| crystal | space group | system | functional | result |
|---|---|---|---|---|
| rock-salt thallium bromide | Fm3̄m, #225 | on the lattice of TlCl | GGA-PBE | average nearest-neighbour interatomic distance 3.264 Å; mean bond length between the Br site and its 6 nearest neighbours 3.264 Å |
| Sc₂Pt₈GaSb (scandium platinum gallium antimonide) | R3m, #160 | on the lattice of Lu2Pt8GaSb | GGA-PBEsol | average nearest-neighbour interatomic distance 2.702 Å; mean bond length between the Sc site and its 16 nearest neighbours 3.173 Å |
| GaSe | - | sheet | GGA-PBEsol | average nearest-neighbour interatomic distance 2.448 Å; vertical distance between the top and bottom atoms 5.303 Å; unit-cell parameter a 3.758 Å; unit-cell edge length b 22.15 Å; mean bond length between the Se site and its 3 nearest neighbours 2.476 Å |
| CdCoF₄ (cadmium cobalt fluoride) | Cmmm, #65 | on the lattice of MgCoF4 | GGA-PBEsol | average nearest-neighbour interatomic distance 1.942 Å; mean bond length between the Cd site and its 6 nearest neighbours 2.102 Å |